Computed values

Task: estimate the r2SCAN result for ScNiZn$_{11}$ [C2/m].
Answer: reflectivity (450 nm) 60 %, reflectivity (550 nm) 55 %, reflectivity (633 nm) 56 % and reflectivity (650 nm) 56 %

Task: estimate the r2SCAN result for YMg$_{9}$Au$_{3}$ [C2/m].
Answer: reflectivity (450 nm) 67 %, reflectivity (550 nm) 67 %, reflectivity (633 nm) 66 % and reflectivity (650 nm) 66 %

Task: estimate the r2SCAN result for BaCaAu2Al2 [P-3m1].
Answer: reflectivity (450 nm) 63 %, reflectivity (550 nm) 71 %, reflectivity (633 nm) 68 % and reflectivity (650 nm) 67 %

Task: estimate the r2SCAN result for HfZrCSb [P$\bar{6}$m2].
Answer: reflectivity (450 nm) 44 %, reflectivity (550 nm) 52 %, reflectivity (633 nm) 58 % and reflectivity (650 nm) 58 %